Simulation summary

Sc2InGaO6 (R3) (+1.5% uniaxial strain along [1-100]) was studied in DFT (r2SCAN), where its volume per atom equals 11.5 Å³/atom.
CdNiO2 (R-3m) (+2.4% biaxial strain parallel to (0001)) was studied in PBE+U, where its volume per atom equals 11.8 Å³/atom.